DFT results

At the WC level, cubic RhSr₂ (space group Fm3̄m) shows a V/N of 30.1 Å3/atom.
At the PBEsol+DMFT level, tetragonal CoPt₂ (space group I4/mmm) shows a largest paramagnetic-state d-shell local moment at long times of 1.441 Bohr magnetons, a largest instantaneous d-shell moment m_inst of 1.853 Bohr magnetons and a quasiparticle mass enhancement of 2.725.